DFT results

| Formula | Space group | Case | Functional | Remark | Result |
|---|---|---|---|---|---|
| IrLa4O7(20-3) surface | C2/m, No. 12 | - | r²SCAN | - | surface energy σ 0.89 J/m2 |
| Cd2Cl3I3K2Te4W2 | R3, No. 146 | - | r²SCAN+rVV10 | with spin-orbit coupling | formation energy with respect to competing phases 76 meV/atom |
| Co2Fe6Mn | C2/m, No. 12 | - | r²SCAN | - | atomic volume 11.7 Å^3/atom |
| AgSc2Te4Tl | Cmcm, No. 63 | temperature: 300 | Boltzmann equation in PET-MAD, on a structure that the potential relaxed and DFT didn't | - | fractional contribution of the wave-like channel to κph at T = 300 K from the BTE using a machine-learning potential (MLP) 22.24 %; 4ph share of the total scattering rate of heat-carrying phonons at 300 K (phonon BTE with an ML potential) 12.0 %; MFP below which phonons contribute 50% of κ_lat at 300 K (ML potential, BTE) 9.0 nm; phonon thermal conductivity along a at 300 K from the BTE with MLIP force constants 0.97 W/m·K; BTE-calculated LTC along the b axis at 300 K using a machine-learning force field (MLFF) 0.58 W/m·K; κL along c at 300 K (MLIP-BTE) 0.51 W/m·K |